monoclinic intermetallic Sc2Pt3In2 in C2/m, No. 12; DFT-r2SCAN; unscreened plasma energy of free electrons: 3.52 eV; least unscreened plasma energy over polarisations: 2.24 eV; lowest plasmon: 12.20 eV; sunlight absorbed by an opaque piece: 44 %; daylight through a 10 nm film: 24 %; width of hyperbolic range: 0.16 eV
orthorhombic Hf2TiNiCu2Al3 in Amm2, No. 38; DFT-r2SCAN; elastic constant (C11): 204 GPa; elastic constant (C12): 116 GPa; elastic constant (C13): 113 GPa; elastic constant (C22): 228 GPa; elastic constant (C23): 88.9 GPa; elastic constant (C33): 242 GPa